Simulation summary

When MnZn3 (#123) (+0.8% biaxial strain parallel to (001)) is calculated with SevenNet-0 (machine-learned potential) (remark: doubtful), the E(ε) − E(0) is 0.365 meV atom⁻¹ and the average of the two in-plane principal stresses (tension taken as positive) is 0.520 GPa.
We ran PET-OMat-S (machine-learned potential) on α-quartz O2Si (+1% biaxial strain parallel to (11-20)) and found that its E(ε) − E(0) is 0.802 meV atom⁻¹ and its average of the two in-plane principal stresses (tension taken as positive) is 1.023 GPa.
We ran PW91 on O6Si2Ti (#21) (+3% biaxial strain parallel to (001)) and found that its E(ε) − E(0) is 9.658 meV atom⁻¹ and its average of the two in-plane principal stresses (tension taken as positive) is 3.324 GPa.
When ordered SnSe0.5Te0.5 (#123) (under biaxial strain of +2.25% in the (100) plane, other dimensions fixed) is calculated with LDA, the E(ε) − E(0) is 10.84 meV atom⁻¹ and the average of the two in-plane principal stresses (tension taken as positive) is 2.627 GPa.